Crystal, Symmetry, Case, Theory, Remark, Result
"In-Ga-Zn oxide (amorphous, 4:2:3 metal atomic ratio)", -, "O atom (bonded to 1 In and 2 Ga at 1.92 to 2.17 Å), sample 5, generated by quenching, no defect introduced", HSE06 on r²SCAN geometries, such values missed their lab check; a learned potential made the glass, quadrupole coupling C_Q of ¹⁷O 4.09 MHz
Zr2Al3, Fdd2, "r²SCAN geometry, c < a < b setting", r²SCAN+SOC + Boltzmann transport with a constant mean free path, not checked against measurements, "transverse orbital magnetoresistance Δρ/ρ (averaged over three axes, with field times mean free path at 100 T nm) 1.5 %; transverse orbital magnetoresistance Δρ/ρ (averaged over three axes, with field times mean free path at 1000 T nm) 42 %; longitudinal orbital magnetoresistance Δρ/ρ (averaged over three axes, with field times mean free path at 100 T nm) 0.51 %; longitudinal orbital magnetoresistance Δρ/ρ (averaged over three axes, with field times mean free path at 1000 T nm) 15 %"